Computed values

Q: What does r2SCAN give for the [001]-axis Σ17 (530) STGB in Ge (A4, diamond structure)?
A: The r_void,max (void center to nearest nucleus) is 2.61 angstrom.